Simulation summary

crystal  space group  case  measured  functional  remark  result
Lu$_{2}$HfIr$_{3}$Co$_{3}$In$_{3}$  Imm2  -  -  HSE06  not the ground state  magnetic moment per atom 0.22 μB/atom
CsRbHOCl  P1  -0.75% (001) biaxial strain  -  r2SCAN  without LO-TO splitting  ω$_{max}$(Γ) 3776 1/cm
Cd$_{2}$Zn$_{2}$S$_{3}$Te  P3m1  -  -  r2SCAN  -  lowest zone-centre optic mode frequency (negative when imaginary) 28.30 1/cm
TiNbN  P4/nmm  -  -  r2SCAN+D3(BJ)  -  volume 12.6 Å^3/atom
In$_{3}$GaS$_{3}$Se$_{3}$  R3  -1% (0001) biaxial strain  -  LDA  -  volume 22.0 Å^3/atom
HfZrMoCu  F-43m  -  -  HSE06  without LO-TO splitting  ω$_{max}$(Γ) 193 1/cm
In$_{5}$N$_{2}$PAs$_{2}$  R3m  +0.8% (0001) biaxial strain  -  PBEsol  -  calculated electronic band gap 0.00 eV
Ni$_{2}$CuSn  I4/mmm  +2% (001) biaxial strain  -  PBEsol  -  density of states within about 0.2 eV of the Fermi energy 0.601 states/eV per atom; mean Fermi speed 5.078 10⁵ m/s; E$_{strain}$ 1.588 meV atom⁻¹; mean in-plane stress σ$_{∥}$ (positive = tensile) 0.551 GPa
TlIrS2  R-3m  -  -  PBEsol  -  density of states within about 0.2 eV of the Fermi energy 0.230 states/eV per atom; mean Fermi speed 3.027 10⁵ m/s
GeSn$_{4}$SeTe$_{4}$  I4mm  -  -  PBEsol  doubtful: the cells may differ in a second way, such as a distortion that only some of them made, so their differences needn't come from the stated change; without LO-TO splitting  ω$_{max}$(Γ) 139 1/cm
CuAgMnSnSe$_{4}$  I-4  -  -  PBEsol  -  calculated electronic band gap 0.00 eV
CsKTe  P4$_{2}$/mmc  -  -  SG4  -  static ε$_{r}$ 7.7
Ag$_{2}$Ga$_{2}$SeTe$_{3}$  C2  -  -  HSE06  -  formation energy per atom -0.44 eV/atom
Mg$_{6}$S$_{5}$  C2/m  -  -  r2SCAN  -  mean bond length between the Mg site and its 5 nearest neighbours 2.587 Å
NiAs-type titanium monoarsenide  -  at 8 gigapascals  -  PBEsol  -  basal-plane ρ$_{e}$-ph at 300 K 44.78 μΩ·cm; phonon contribution to the c-axis resistivity at 300 K 25.34 μΩ·cm; λ 0.361; mean free path of electrons at 300 K 3.695 nm
ordered InSb$_{0.75}$P$_{0.25}$  Cm  -  -  AM05  doubtful: it includes the strain energy of another functional's geometry  formation energy per atom -0.08 eV/atom
BaMgLi2V2O8  P-3  -  -  PBEsol  -  bulk modulus B$_{0}$ 84 GPa
NbNi$_{2}$Al  P6$_{3}$/mmc  -  -  r2SCAN  -  volume 13.4 Å^3/atom
kesterite-type CZGeS  -  +2% (100) biaxial strain  -  r2SCAN  without LO-TO splitting  ω$_{max}$(Γ) 359 1/cm
CdZnSi$_{2}$SbP$_{3}$  P1  -  -  PBEsol  doubtful  static ε$_{r}$ 14.9
Pb$_{2}$Sn$_{2}$HgSe$_{5}$  Cm  -  -  PET-MAD-S 1.6 (machine-learned potential)  -  Voigt–Reuss–Hill shear modulus 18.11 GPa; VRH Young's modulus 46.13 GPa; Poisson's ratio (Hill) 0.274; longitudinal acoustic velocity (polycrystalline average) 2.832 km/s; aggregate shear-wave velocity V$_{S}$ 1.581 km/s; Debye temperature derived from elastic moduli 171.4 K
CsNa$_{2}$SbS$_{4}$  I-42m  -  -  PBEsol  -  ε$_{∞}$ (isotropic average) 3.981; mean long-wavelength refractive index 1.995; Δn (n$_{e}$ − n$_{o}$) 0.014
AgAlSe$_{2}$ (silver aluminium diselenide)  P3m1  -  -  HSE06  -  formation energy per atom -0.68 eV/atom
MgMn$_{3}$Se$_{2}$Te$_{2}$  P3m1  at 8 gigapascals  -  BLYP+SOC  -  density of states within about 0.2 eV of the Fermi energy 0.562 states/eV per atom; maximum atom-resolved spin moment 3.132 Bohr magnetons; magnitude of the largest atomic orbital magnetic moment 0.040 Bohr magnetons
LaAgSi  I4$_{1}$md  +1.2% (001) biaxial strain  -  r2SCAN  without LO-TO splitting  ω$_{max}$(Γ) 289 1/cm
RbKAs$_{2}$F$_{8}$  C2  -  -  PBEsol  -  static ε$_{r}$ 7.2
Sr$_{2}$Mn$_{2}$OTe$_{2}$F$_{2}$  I4/mmm  -  -  LDA  -  magnetic moment per atom 0.00 μB/atom
YGa$_{4}$AlP$_{6}$  P3m1  -  -  r2SCAN  -  ε$_{∞}$ (isotropic average) 8.998; mean long-wavelength refractive index 3.000
CaPdN  P4/mmm  -  -  rev-vdW-DF2  -  density of states within about 0.2 eV of the Fermi energy 0.531 states/eV per atom; mean Fermi speed 4.778 10⁵ m/s
corundum divanadium trioxide  R-3c  +1% (11-20) biaxial strain  unstrained V2O3 (R-3c): ordered moment 1.2 μB (for V)  mBEEF  -  density of states within about 0.2 eV of the Fermi energy 0.547 states/eV per atom; spin polarization near the Fermi level 99.99 %; maximum atom-resolved spin moment 1.959 Bohr magnetons
AlSc4Zr  P4/mmm  -  -  PBEsol+SOC  -  density of states within about 0.2 eV of the Fermi energy 1.214 states/eV per atom
Cs$_{3}$Rb$_{3}$H$_{3}$BrCl$_{2}$  Cm  -  -  vdW-DF3-opt1  -  volume 33.4 Å^3/atom